Simulation summary

1. Zn6SeTe5 (No. 146): r²SCAN+D3(BJ) calculated bandgap 1.6 eV
2. TlCdInBr6 (No. 149): HSE06 hybrid DFT calculated bandgap 3.5 eV
3. BSbO4 (No. 216): r2SCAN meta-GGA E_form -1.5 eV atom⁻¹
4. TiHfCN (P4mm): revTPSS DOS near EF (about ±0.2 eV) 0.249 states/eV per atom
5. Co3Ag2Ru3 (P3m1), on the lattice of Co3Ag2Cu3: DFT (PBEsol) (remark: doubtful; without LO-TO splitting) highest Γ-point phonon frequency 320 cm-1
6. B2 LuZn: rev-vdW-DF2 DOS near EF (about ±0.2 eV) 0.863 states/eV per atom, average Fermi velocity 3.961 10⁵ m/s, G_VRH 38.36 GPa, E_Hill 97.29 GPa, elastic tensor component C11 100.2 GPa, elastic tensor component C12 54.79 GPa
7. NaTiFeBiO6 (No. 146): OFR2 DOS near EF (about ±0.4 eV) 0.502 states/eV per atom, DOS spin polarization near EF -21.56 %, maximum local spin moment 2.572 μ_B
8. HfFeIrZn (No. 216): DFT-LDA E_form -0.4 eV atom⁻¹
9. Cd4Se2STe (Cmmm): DFT (PBEsol) average volume per atom 23 Å3/atom
10. TiV6Ga (No. 38): DFT (PBEsol) DOS near EF (about ±0.2 eV) 1.222 states/eV per atom, G_VRH 44.19 GPa, E_Hill 122.3 GPa, Voigt-Reuss-Hill Poisson ratio ν_VRH 0.383, longitudinal sound velocity vl (polycrystalline) 5.996 km s⁻¹, vt (polycrystal) 2.607 km s⁻¹
11. ordered LaPtSb0.25As0.75 (No. 44): MACE-MPA-0 (machine-learned potential) average volume per atom 24 Å3/atom
12. AgAuIn4 (No. 123), on the lattice of NiAuIn4: DFT-LDA DOS near EF (about ±0.2 eV) 0.320 states/eV per atom
13. HfNbMo2 (No. 6): PET-OMat-S (machine-learned potential) G_VRH 49.49 GPa, E_Hill 135.8 GPa, Voigt-Reuss-Hill Poisson ratio ν_VRH 0.372, longitudinal sound velocity vl (polycrystalline) 4.716 km s⁻¹, vt (polycrystal) 2.131 km s⁻¹, θD from the mean sound velocity 274.8 K
14. Mg4LaGa3 (No. 123): HISS calculated bandgap 0.0 eV
15. FeAs2O (No. 26): SOGGA maximum local spin moment 3.099 μ_B
16. InSnSb (No. 186), +1.2% uniaxial strain along [0001]: DFT (PBEsol) DOS near EF (about ±0.2 eV) 0.437 states/eV per atom, E_strain 0.471 meV per atom, tension-positive uniaxial stress 0.468 GPa